Simulation summary

Task: estimate the rev-vdW-DF2//r²SCAN+rVV10 result for the etch step (*O)2SiF2 + CF3(g) → (*O)SiF2• + *OCF3 (CF3• breaking the Si-O back bond, from the O side) on a-SiO2 with a surface fluorine concentration of 4.1 at./nm² (initial bond lengths of one Si at the site: Si–F 1.56, 1.58 Å and Si–O 1.60, 1.61 Å, 1.61 Å bond cleaved, 1.45 nm² cell) (remark: r2SCAN+rVV10 missed its lab check on barriers; a lower path may exist; one patch of a glass that a learned potential made; one site of one small amorphous model; semilocal DFT tends to lower or remove radicals' barriers; the surface is metastable, as it has a lower form).
Answer: activation barrier relative to the adsorbed reactants 2.18 eV, TS energy relative to isolated reactants 1.95 eV, ΔE‡_rev 0.38 eV and largest energy rise from any state to a later one on the reaction profile (overall barrier) 2.18 eV

Q: What does HSE06-D3(BJ)//r²SCAN+rVV10 with a ωB97M-V cluster correction give for the etch step (*Ge)(*GeF)GeF2 + H2O(g) → (*Ge)GeF2(OH) + *GeHF (H2O breaking the Ge-Ge chain bond; once the site has reacted with 1 F2) on Ge(110), with one F on each top Ge atom (1.36 nm² cell) (remark: r2SCAN+rVV10 missed its lab check on barriers)?
A: The activation barrier relative to the adsorbed reactants is 1.16 eV, the TS energy relative to isolated reactants is 0.48 eV and the ΔE‡_rev is 1.02 eV.